First-principles data

With r2SCAN on HSE06 geometries, we obtain for an O vacancy neighboring substitutional Ca on the Zr site in monoclinic zirconium dioxide (charge -1, spin 1/2, on the O site with 3 Zr at a mean 2.09 Å, about C1 symmetry, nucleus: Zr with 6 O at 2.05 to 2.27 Å, 3.48 Å from the atom with the most spin) (remark: not checked against measurements) a quadrupole coupling eQVzz/h of ⁹¹Zr of -46.0 MHz. With r2SCAN on HSE06 geometries, we obtain for F on O's site next to F on O's site in HfZrO4 (space group Pc) (polar orthorhombic phase, Hf and Zr in alternate (001) planes, charge +1, spin 1/2, on the O site with 1 Hf and 2 Zr at a mean 2.11 Å and the O site with 2 Hf and 1 Zr at a mean 2.11 Å, about C1 symmetry, nucleus: Zr with 5 O at 2.13 to 2.22 Å and 2 F at 2.18 to 2.33 Å, with the most spin) (remark: not checked against measurements; this charge is never the stable one; the sign means little, as η is near 1) a quadrupole coupling eQVzz/h of ⁹¹Zr of 45.1 MHz.